Calculated properties

DFT-PBEsol gives an Al adatom on the (111) surface of fcc Al (larger simulation cell, 150 sites, ideal bulk termination) (remark: not checked against measurements) an E_f (relative to bulk) of 0.92 eV. optB88-vdW//rev-vdW-DF2 predicts that Co(cyclo[CCHCHCHCH])Cp adsorbed on Co(0001) (remark: the same calculation in rev-vdW-DF2 missed its lab check) has a ΔEf (vs. Co(s), CH₄(g), H₂(g)) of 9.98 eV.